Simulation summary

Calculations on the (N_O + Al_Hf) complex in monoclinic HfO₂ (space group P2₁/c) (charge +3, spin 1/2, on the O site with 3 Hf at a mean 2.08 Å, about C1 symmetry, nucleus: Hf with 7 O at 2.05 to 2.29 Å, 3.21 Å from the atom with the most spin) with HSE06 (remark: the isotropic part lacks core polarization) yield a principal ¹⁷⁷Hf hyperfine value (smallest in size) of 24.3 MHz, a principal ¹⁷⁷Hf hyperfine value (middle in size) of 24.6 MHz and a principal ¹⁷⁷Hf hyperfine value (largest in size) of 33.3 MHz. Calculations on CF₃ on a Si(100)-(2×1) slab whose dimer atoms each carry one Cl (non-dissociative adsorption, θ = 0.85 nm⁻²) with r2SCAN+rVV10 (remark: a bond of the surface opens) yield a net Bader charge on the adsorbate of -0.74 e, a vacuum level shift on adsorption of 0.24 eV and a magnitude of the adsorbate's Hirshfeld spin moment of 0.01 μB. With r2SCAN + T-matrix and Boltzmann transport, we obtain for the Zr_Ga defect in beta-Ga₂O₃ (space group C2/m) (octahedral Ga site, +1 charge state, free-carrier scattering neglected, directionally averaged) (remark: this method missed its lab check on dopants that give free carriers; the defect's scattering is probably a little low) a threshold defect concentration (lowering the lattice thermal conductivity at 300 K by 10%) of 6.2e+19 cm⁻³. Calculations on a parallel-oriented MoSe₂ bilayer during a lateral shift of its top layer from AbA BcB to AbA CaC stacking (biaxially strained by -4%, stacking written from the bottom layer up, anion sites capitalized) with HSE06-D3(BJ) on r2SCAN+rVV10 geometries (remark: not checked against measurements) yield a change in the electrostatic potential step (vacuum above minus below) of 66.3 mV and a switchable 2D polarization (half the magnitude of the change in the vertical dipole per area) of 0.294 pC/m. With optB88-vdW//rev-vdW-DF2, we obtain for the reaction Ru(acac)2(CO)2(g) + 6 HCOOH(g) → Ru(s) + 18 CO(g) + 13 H2(g) (acac: acetylacetonate) (remark: this method missed its lab check, putting depositions too far uphill) an electronic reaction energy of 22.15 eV, a reaction free energy with each gas at 1 bar (200 °C) of 2.41 eV, a reaction free energy with each gas at 1 bar (300 °C) of -0.95 eV and a reaction free energy with each gas at 1 bar (400 °C) of -4.31 eV. Calculations on a Zn atom (neighbours O at 1.85, 1.87 and 2.00 Å; nearest metal Ga at 3.04 Å; 2.22 Å from the defect) at an O vacancy (charge +2; the missing O was bonded to 1 In, 1 Ga and 2 Zn; nearest metals Zn at 2.2 Å, In at 2.5 Å, Ga at 2.7 Å, Zn at 3.0 Å and In at 3.5 Å) in melt-quenched amorphous InGaZnO₄ (quench rate 3 K/ps) with LAK ΔSCF on r2SCAN geometries (remark: not checked against measurements; a learned potential made the glass; includes a lasting rearrangement of the glass; without the cell's charged background, about 0.2 eV higher per unit of positive charge) yield a core-level Zn 2p binding-energy shift (relative to its element's mean in the defect-free film) of 1.05 eV. With B2GP-PLYP-D3(BJ)//ωB97X-D3(BJ), we obtain for gaseous MoCl3(PMe3) (name: trichloro(trimethylphosphine)molybdenum) (remark: not checked against measurements; a ground state's spin is unsure) a vertical ionization energy of 6.95 eV, an adiabatic ionization energy of 6.41 eV, a vertical electron affinity of 1.11 eV and an adiabatic electron affinity of 2.09 eV. Calculations on the reaction HF(g) → HF(surface, split or whole) on OH-terminated α-cristobalite SiO₂(101) (4.9 single Si-OH per nm²) after uptake of 3.7 HF per nm² (A = 1.63 nm² per surface cell) with HSE06//r2SCAN+rVV10 (remark: not checked against measurements) yield a mean reaction energy (from zero up to this coverage) of -0.81 eV and a mean reaction energy (from 2.5 per nm² up to this coverage) of -0.50 eV. With HSE06, we obtain for the (Hᵢ + V_N) complex in hexagonal BN (at the measured lattice, charge +1, spin 1/2, about Cs symmetry, nucleus: B with 3 N at 1.42 to 1.45 Å, 2.5 Å from the atom with the most spin) (remark: this charge is never the stable one) a quadrupole coupling eQVzz/h of ¹¹B of 3.73 MHz, a field-gradient asymmetry η of 0.24, a net spin on the atom (in its Voronoi cell) of 0.007 electrons, a net s spin on the atom (in its PAW sphere) of 0.005 electrons and a net p spin on the atom (in its PAW sphere) of 0.003 electrons. Calculations on the gas-phase dissociative ionization e⁻ + P(CF3) → P⁺ + CF3 + 2 e⁻ with r2SCAN-D4//ωB97X-D3(BJ) (remark: not checked against measurements) yield a thermochemical threshold energy at 0 K of 13.17 eV. With r²SCAN, we obtain for an In atom (with a share of the trapped electrons; neighbours O at 2.14, 2.17, 2.19 and 2.46 Å; nearest metal Zn at 2.54 Å; 1.52 Å from the defect) at an O vacancy (charge 0; the missing O was bonded to 1 In and 3 Zn; nearest metals In at 1.5 Å, Zn at 1.5 Å, Zn at 2.4 Å, Zn at 2.9 Å and In at 3.5 Å) in amorphous In-Ga-Zn oxide (In:Ga:Zn = 5:1:6) (remark: a learned potential made the glass; it may ionize in a larger cell) a gain of s electrons in the atom's sphere (relative to the same atom without the defect) of 0.16. With PBEsol, we obtain for HfO₂ (polar orthorhombic, No. 29) doped with V on 3.12% of cation sites and N on 1.56% of anion sites (at zero stress, single quasirandom Hf₃₁VO₆₃N supercell without domain walls, tensor axes: 1 long axis, 3 along P (P = 0 in fluorite)) (remark: not checked against measurements) an elastic constant C44 of 86 GPa, an elastic constant C55 of 79 GPa and an elastic constant C66 of 126 GPa.